{"formula": "TaNb3AsP3", "sg": "No. 25", "case": "under uniaxial strain of -0.75% in the [100] direction", "xc": "AM05", "remark": "doubtful", "density of states within about 0.2 eV of the Fermi energy [states/eV per atom]": 0.121}
{"formula": "Sc2InAlO6", "sg": "No. 187", "xc": "r²SCAN", "formation energy per atom [eV per atom]": -3.10}
{"formula": "InGaAl2Sb4", "sg": "No. 156", "case": "ordered P3m1 structure with 40% unlike-atom pairs", "xc": "MACE-MPA-0 (machine-learned potential)", "E_rel (reference: P3m1 ordering, 20% unlike pairs) [meV/atom]": -1.918}
{"formula": "PtNi5Si3", "sg": "No. 38", "case": "(001) biaxial strain, ε = +2.4%", "xc": "GGA-PBEsol", "crystal density [g/cc]": 8.947, "average distance from each atom to its closest neighbor [Å]": 2.286, "lattice strain perpendicular to the (001) planes [%]": -2.672}
{"formula": "Si5C3Ge2", "sg": "No. 44", "case": "under uniaxial strain of +3% in the [001] direction", "xc": "PET-MAD-S 1.6 (machine-learned potential)", "volume per atom [A^3/atom]": 13.8}
{"formula": "Pb2SbVO6", "sg": "No. 38", "case": "constrained to the Pb2SbTaO6 lattice", "xc": "GGA-PBEsol", "average distance from each atom to its closest neighbor [Å]": 1.990, "mean V-site bond distance (CN = 4) [Å]": 1.763}
{"formula": "WC-type NbN", "sg": "P-6m2", "xc": "WC", "density of states within about 0.2 eV of the Fermi energy [states/eV per atom]": 0.125}
{"formula": "CdZnS2", "sg": "No. 156", "xc": "PBE0", "theoretical electronic band gap [eV]": 3.02}
{"formula": "cadmium(II) oxide (CdO)", "case": "ultrathin sheet, constrained to the SnO lattice", "xc": "GGA-PBEsol", "EA [eV]": 5.29}
{"formula": "Mo3Nb2Cr3N8", "sg": "No. 6", "xc": "r²SCAN", "remark": "not the ground state", "total magnetic moment per atom [μB/atom]": 0.44}
{"formula": "δ-WN", "sg": "P-6m2", "case": "+1% uniaxial strain along [1-100], other dimensions held", "xc": "PET-OMat-S (machine-learned potential)", "strain energy per atom [meV/atom]": 2.106, "uniaxial stress (tension positive) [GPa]": 6.261}
{"formula": "HgSn3S4", "sg": "No. 166", "xc": "MACE-MPA-0 (machine-learned potential)", "volume per atom [A^3/atom]": 24.0}